| Formula | Symmetry | System | Method | Remark | Result |
|---|---|---|---|---|---|
| hexagonal VWRh$_6$ intermetallic | P$\bar{6}$m2 | Ti replacing vanadium, sublattice concentration 1/6 | PET-OMat-S (machine-learned potential) | - | substitutional energy -1.01 eV |
| Sc2Pt3CuSi4 | P-4m2 | neutral Sc-on-Pt antisite (5-fold site), 40-atom cell | r²SCAN | - | average outward displacement of the defect's nearest neighbors 0.193 Å; largest atomic shift in the host crystal 0.579 Å |
| hexagonal tungsten molybdenum telluride W$_2$MoTe$_6$ | P$\bar{6}$m2 | - | HSE | - | theoretical maximum gap around the Fermi energy 1.231 eV; theoretical HOMO-LUMO gap 1.231 eV |
| fergusonite LaNbO$_4$ | C2/c | P replacing O (site 2 of 2), sublattice concentration 1/16 | evGW0@r²SCAN | - | theoretical HOMO-LUMO gap 1.972 eV |
| fcc Co | - | substitutional Cd, sublattice concentration 1/27 | GGA-PBEsol | - | density of electronic states g(E) within roughly 0.4 eV on either side of the Fermi level 1.058 states/eV per atom; spin polarisation of the electronic states near the Fermi level -61.90 %; total spin moment m$_s$ of the cell 41.88 μB; maximum atom-resolved spin moment 1.714 μB |
| cubic F$_6$PdSb | Fm$\bar{3}$m | Pb replacing Sb, sublattice concentration 1/4 | r²SCAN+SOC | doubtful: it includes the strain energy of another functional's geometry | substitutional energy 0.11 eV |
| D03 Mn$_3$Si | - | Ir replacing Mn (next to 8 Mn), doped with 8.33% iridium | r²SCAN | - | density of electronic states g(E) within roughly 0.4 eV on either side of the Fermi level 0.644 states/eV per atom; spin polarisation of the electronic states near the Fermi level 8.89 %; total spin moment m$_s$ of the cell 29.47 μB; maximum atom-resolved spin moment 3.271 μB |
| SrSi2-type BaSi$_2$(001) surface | - | 11.7 Å thick | HSE | - | work function φ 2.96 eV |
| orthorhombic BrO$_4$Rb(100) surface | Pnma | 4.7 Å thick | MGGAC | - | theoretical direct band gap 5.523 eV |
| rhombohedral scandium telluride Sc$_2$Te$_3$(11$\bar{2}$0) surface | R$\bar{3}$ | 3.5 Å thick | HSE | - | electron affinity (EA) 3.86 eV |
| tetragonal Na$_2$Se$_4$SiZn(100) surface | I$\bar{4}$ | 10.0 Å thick | r²SCAN | - | ionization energy 5.99 eV |
| triclinic Ge$_5$P$_4$Pd$_2$Si | P1 | - | PET-MAD-S 1.6 (machine-learned potential) | - | heat of formation -0.19 eV/atom |
| orthorhombic InNOZn | Pca2$_1$ | neutral In vacancy, 32-atom host supercell, chemical potentials taken from the elemental phases | LDA | doubtful: it includes the strain energy of another functional's geometry | formation energy E$_f$ 6.82 eV |
| orthorhombic TaV$_2$Ni$_6$Zn$_3$ intermetallic | Cmmm | - | r²SCAN | - | heat of formation -0.23 eV/atom |
| PdNi3GeSi | P3m1 | (11-20) surface, 5.9 Å film | HSE | - | theoretical energy band gap 0.00 eV |
| tetragonal AlPt$_3$ | P4/mbm | - | r²SCAN+D3(BJ)-ATM | - | density of electronic states g(E) within roughly 0.4 eV on either side of the Fermi level 0.502 states/eV per atom |
| monoclinic PdPtSe$_2$Te$_2$(010) surface | P2$_1$/c | 9.8 Å thick | r²SCAN | - | surface formation energy 0.35 J/m^2 |
| monoclinic Au$_2$CuSn$_4$ intermetallic | C2/m | neutral Sn vacancy (5-fold site), 28-atom host supercell | r²SCAN | - | density of electronic states g(E) within roughly 0.4 eV on either side of the Fermi level 0.384 states/eV per atom |
| tetragonal Ti$_3$Nb$_2$ intermetallic | I4/mmm | (001)-oriented surface, 14.5 Å thick | r²SCAN | - | average nearest-neighbor distance 2.810 Å; extent of the slab's atomic coordinates along the surface normal 13.00 Å; shortest interatomic contact 2.782 Å |
| AuGaTe3 | P-1 | (001) surface, 12.5 Å film | HSE | doubtful: it includes the strain energy of another functional's geometry | surface formation energy 0.25 J/m^2 |
| tetragonal MgScPd$_6$ intermetallic | P4/mmm | neutral Pd vacancy (next to 8 Pd and 4 Sc), 32-atom host supercell, chemical potentials taken from the elemental phases | r²SCAN | - | formation energy E$_f$ 1.58 eV |
| Rh$_5$Al intermetallic | - | (101) film, ~11 Å slab cut parallel to the {331} planes of the cubic parent structure | r²SCAN | - | density of electronic states g(E) within roughly 0.2 eV on either side of the Fermi level 1.164 states/eV per atom |
| La6BiAs3Te2 | P-1 | K substituting for La (next to 3 As, 2 Bi and 1 Te), 1 in 18 | HISS | - | density of electronic states g(E) within roughly 0.4 eV on either side of the Fermi level 0.235 states/eV per atom |
| Co3PtNi3 | P63/m | (10-10) surface, 11.5 Å film | r²SCAN+rVV10 | - | density of electronic states g(E) within roughly 0.2 eV on either side of the Fermi level 0.866 states/eV per atom; spin polarisation of the electronic states near the Fermi level -71.53 %; maximum atom-resolved spin moment 2.215 μB |
| SnGe4SiN8 | F-43m | - | r²SCAN | doubtful | heat of formation -0.11 eV/atom |
| monoclinic zirconium titanium nickel silicide Zr$_2$Ti$_5$NiSi$_8$ | Pm | neutral Zr vacancy (5-fold site), 32-atom host supercell | r²SCAN | - | average outward displacement of the defect's nearest neighbors -0.177 Å; largest atomic shift in the host crystal 0.258 Å |
| monoclinic barium arsenide BaAs$_3$ | C2/m | - | HSE | - | mean interatomic distance between arsenic and its 2 nearest neighbouring atoms 2.426 Å |
| Hf5ZrS3 | R3 | - | AM05 | - | density of electronic states g(E) within roughly 0.4 eV on either side of the Fermi level 0.339 states/eV per atom |
| TiTaRu6 | P4/mmm | neutral C interstitial, 32-atom cell, from the pure elements | GGA-PBEsol | - | formation energy E$_f$ -0.88 eV |
| tetragonal ScV$_2$ intermetallic | I4/mmm | (110)-oriented surface, 11.2 Å thick | r²SCAN | - | work function φ 3.98 eV |
| monoclinic Mg$_2$Pd$_5$Au$_5$ intermetallic | C2/m | - | SevenNet-l3i5 (machine-learned potential) | - | volume 16.7 Å^3/atom |
| trigonal B$_2$GeLa$_3$Rh$_9$ | P$\bar{3}$m1 | - | r²SCAN+rVV10+SOC | - | density of electronic states g(E) within roughly 0.4 eV on either side of the Fermi level 0.554 states/eV per atom |